| Crystal | Space group | System | Functional | Remark | Result |
|---|---|---|---|---|---|
| Ba₂FeO₆Zr | Fm3̄m, No. 225 | - | DFT-r2SCAN | without LO-TO splitting | highest-frequency Γ mode without LO–TO splitting 717 cm-1 |
| Ta₄W | R3̄m, No. 166 | uniaxial strain ε = -3% along [112̄0] | DFT-HSE06 | - | lowest q = 0 optical phonon frequency ν_opt (minus sign if imaginary) 127.1 cm-1 |
| Ti3MoIr2 | Cmmm | - | PET-OMAD-S (machine-learned potential) | - | lowest q = 0 optical phonon frequency ν_opt (minus sign if imaginary) 106.8 cm-1 |
| Cl₂F₄PtRb₂ | I4/mmm, No. 139 | with the lattice vectors of Cs₂PtF₄Cl₂ | DFT-HSE06 | - | computed E_gap 3.62 eV |